Formula; Case; Method; Remark; O–Si bond length [Å]; d(O–Cr_ads) [Å]
(101) face of alpha-cristobalite SiO₂ carrying 4.9 hydroxyls per square nanometre as single silanols; "surface O atom (bonded to Si, and to Cr of the adsorbate; 0.4 Å below the adsorbate-free surface's top heavy atom) beside the adsorbed product of the step O-H* + CrO2Cl2 → O-CrO2Cl* + HCl, coverage 0.61 × 10¹⁴ cm⁻²"; r2SCAN+rVV10; the product may have lower forms; 1.65; 1.71